Calculated properties

compound & case & theory & remark & thermodynamic charge-state transition energy (-1/-2) measured from the valence band top of 4H-SiC [eV] \\
\hline
a Si vacancy with 2 N in place of 2 C beside it near the interface of nitrided SiO2 on the polar faces of 4H-SiC & 3.2 Å into the 4H-SiC from interface 1, the Si face, (0001), of 4H-SiC against nitrided SiO2 & HSE & one site in one model; this method missed its lab check & 2.20 \\